Calculations on amorphous Al2O3-Na2O-P2O5-SiO2 (molar ratio 49.1:22.7:10:18.2) with r2SCAN+rVV10 (remark: a learned potential made the glass; this method failed its lab check; its conductivities tend to be low) yield an Allen-Feldman thermal conductivity at 300 K of 0.959 W/m·K and a heat diffusivity at 300 K of 0.444 mm²/s.

With r2SCAN+rVV10, we obtain for amorphous Zn55Ga28Zr17 oxide (remark: a learned potential made the glass; this method failed its lab check; its conductivities tend to be low) an Allen-Feldman thermal conductivity at 300 K of 0.843 W/m·K and a heat diffusivity at 300 K of 0.318 mm²/s.